We ran PBEsol+DMFT on the Pd2P(111) surface (Fm-3m) (9.8 Å film) and found that its long-time d-shell moment in the paramagnet (maximum over sites) is 0.025 μ_B, its highest instantaneous on-site magnetic moment of the d electrons is 0.808 μ_B and its mass enhancement m*/m is 1.038.

When NiCu3Al2 (C2/m) is calculated with PBEsol+DMFT, the long-time d-shell moment in the paramagnet (maximum over sites) is 0.213 μ_B, the highest instantaneous on-site magnetic moment of the d electrons is 0.996 μ_B and the mass enhancement m*/m is 1.503.

When a neutral Cr-on-Co antisite in Mg2CrCo3S8 (R-3m) (28-atom cell) is calculated with PBEsol+DMFT (remark: not the ground state), the long-time d-shell moment in the paramagnet (maximum over sites) is 3.088 μ_B and the highest instantaneous on-site magnetic moment of the d electrons is 3.302 μ_B.

When Vac_{Sb}[0] in Mn2CoSb (F-43m) (32-atom cell) is calculated with PBEsol+DMFT, the long-time d-shell moment in the paramagnet (maximum over sites) is 3.496 μ_B and the highest instantaneous on-site magnetic moment of the d electrons is 3.639 μ_B.